DFT results

F impurity at the Σ7 (21$\bar{3}$0)[0001] symmetric tilt grain boundary in hexagonal close-packed Ru, ground-state solute position, one solute per 0.61 nm² of boundary by r²SCAN -> nearest Ru neighbour distance from the F solute 2.06 angstrom, Bader charge of the F solute -0.72 e, Hirshfeld magnetic moment on the F solute atom 0.00 μ_B, fluorine solute atomic volume from Voronoi analysis 13.8 Å³